{"formula": "K2NaCrF6", "sg": "Fm-3m", "xc": "DFT-PBE", "crystallographic density Dx [g/cc]": 2.99, "energy relative to competing phases [meV per atom]": -26, "atomization energy per atom [eV/atom]": 4.23}
{"formula": "Pt10K3Ge6", "sg": "Immm", "xc": "DFT-r2SCAN", "atomic volume [Å^3/atom]": 21}
{"formula": "GaVO4", "sg": "C2/m", "xc": "DFT-r2SCAN", "bulk modulus K [GPa]": 160}
{"formula": "Sr2SbCl", "sg": "I41/amd", "xc": "HSEsol", "E_f [eV/atom]": -1.8}
{"formula": "Mn2CuNaF8", "sg": "P2", "xc": "DFT-r2SCAN", "atomic volume [Å^3/atom]": 12}
{"formula": "Hf2BiNaO6", "sg": "R3", "xc": "r²SCAN+rVV10", "atomic volume [Å^3/atom]": 13}
{"formula": "infinite-layer FeSrO2", "case": "gap: own, wavelength: 589, thickness: 500", "xc": "r²SCAN+U with independent particles and r²SCAN+U's gap", "polarization anisotropy of the absorption onset [eV]": 1.26, "abs. coeff. (589 nm) [per μm]": 4.54, "theoretical maximum solar cell efficiency for a film 500 nm thick [%]": 13.7, "high-frequency dielectric constant ε∞ in the independent-particle approximation": 4.93}
{"formula": "VBeRbS4", "sg": "I-4", "xc": "r²SCAN+rVV10", "frequency of the most intense Raman mode above 50 cm⁻¹ [1/cm]": 438, "scattering efficiency S of the strongest band at Raman shifts above 50 cm⁻¹ [10⁻⁹ per cm and steradian]": 2014.7, "combined scattering efficiency of all Raman peaks above 50 cm⁻¹ (longitudinal optical phonons omitted) [10⁻⁹ per cm and steradian]": 4927.1, "integrated intensity of the dominant Raman line normalised to the sum over all lines above 50 cm⁻¹ (LO lines excluded) [%]": 41, "highest Γ-point phonon frequency without LO–TO splitting [1/cm]": 626}
{"formula": "strontiohurlbutite (SrBe2P2O8)", "xc": "DD-RSH-CAM with spin-orbit coupling", "offset of the lowest direct gap above the band gap calculated with DD-RSH-CAM [eV]": 0.00}
{"formula": "BeAu6Si", "sg": "R-3", "case": "spin-paired calculation", "xc": "DFT-r2SCAN", "bulk modulus K [GPa]": 119}
{"formula": "FeCo2Cl7", "sg": "C2/m", "xc": "r²SCAN+U", "remark": "the magnetic order is undecided", "maximum atomic magnetic moment μ_max [μ_B]": 4.05, "saturation magnetisation μ_0M_s [T]": 0.05, "energy by which FM order is favored over the best competing order [meV per magnetic atom]": -1}
{"formula": "Sr2SnO4", "sg": "P42/ncm", "xc": "DFT-r2SCAN", "crystallographic density Dx [g/cc]": 5.71, "energy relative to competing phases [meV per atom]": -11, "atomization energy per atom [eV/atom]": 5.24}